crystal	space group	functional	unit-cell edge length a [Å]	c-axis length [Å]	ρ_calc [g/cm^3]	average nearest-neighbor distance [Å]	minimum distance between any two atoms [Å]
Li2LuCl5	No. 87	DFT-LDA	8.073	5.250	3.553	2.359	2.285